Calculated properties

CCSD(T)//ωB97X-D3(BJ) predicts that the gas-phase dissociative ionization e⁻ + ZrF2(NMe2) → ZrF(NMe2)⁺ + F + 2 e⁻ (remark: not checked against measurements) has a minimum energy thermochemically required for the reaction at 0 K of 13.13 eV.

CCSD(T)//ωB97X-D3(BJ) predicts that the gas-phase dissociative electron attachment e⁻ + CH3CHFCH3 → CH3CHFCH2 + H⁻ (parent molecule: 2-fluoropropane) (remark: not checked against measurements) has a minimum energy thermochemically required for the reaction at 0 K of 3.65 eV.

CCSD(T)//ωB97X-D3(BJ) predicts that the gas-phase ion-pair formation e⁻ + AlH(OMe) → Al(OMe)⁺ + H⁻ + e⁻ (remark: not checked against measurements) has a minimum energy thermochemically required for the reaction at 0 K of 9.43 eV.

B2GP-PLYP-D3(BJ)//ωB97X-D3(BJ) gives the dissociation of an isolated PF3 molecule into PF2 and F⁻ upon capture of a free electron (remark: not checked against measurements) a minimum energy thermochemically required for the reaction at 0 K of 2.17 eV.

PBE0-D3(BJ)//ωB97X-D3(BJ) predicts that the dissociation of an isolated WO2Br2 molecule into WO2Br and Br⁻ upon capture of a free electron (remark: not checked against measurements) has a minimum energy thermochemically required for the reaction at 0 K of 0.73 eV.

PBE0-D3(BJ)//ωB97X-D3(BJ) gives the gas-phase dissociative ionization e⁻ + HfCp(OH)2 → Hf(OH)2⁺ + Cp + 2 e⁻ (remark: not checked against measurements) a minimum energy thermochemically required for the reaction at 0 K of 10.69 eV.

PBE0-D3(BJ)//ωB97X-D3(BJ) gives the gas-phase dissociative electron attachment e⁻ + BF3(NHMe2) → BF3⁻ + HNMe2 (remark: not checked against measurements) a minimum energy thermochemically required for the reaction at 0 K of 1.62 eV.

CCSD(T)//ωB97X-D3(BJ) predicts that the gas-phase DEA reaction InHCl2 + e⁻ → InCl2⁻ + H (remark: not checked against measurements) has a minimum energy thermochemically required for the reaction at 0 K of -0.48 eV.